Calculated properties

| Compound | Space group | Functional | Remark | Heat of formation [eV/atom] |
|---|---|---|---|---|
| trigonal MoS3SeTi | P3m1 | RPA@r2SCAN | - | -1.1 |
| La2PbTiO6 | R-3 | MACE-MPA-0 (machine-learned potential) | - | -3.0 |
| monoclinic CdGeLi2S2Se2 | C2 | MS2 | doubtful: it includes the strain energy of another functional's geometry | -0.9 |
| orthorhombic Cd3Hg2S2Te3 | Imm2 | GGA-PBEsol | - | -0.3 |